DFT results

B at the symmetric Σ17 [001] tilt grain boundary with (530) boundary plane in bcc Mo, energetically preferred site, 0.87 nm² of boundary area per solute atom by DFT-r2SCAN → shortest B-Mo distance from the solute 2.19 Å, q_Bader of the B solute -1.07 e, volume of the Voronoi polyhedron around the B solute 11.0 Å3